Simulation summary

According to r²SCAN with HSE06's shift, Ge₂₂Sb₂₂Se₃₄Te₂₂ glass (remark: a learned potential made the glass) has a refractive index at 1550 nm of 3.837.

According to r²SCAN with HSE06's shift, Ge₂₉Sb₂₃Te₄₁Se₇ glass (remark: a learned potential made the glass) has a refractive index at 1550 nm of 5.009.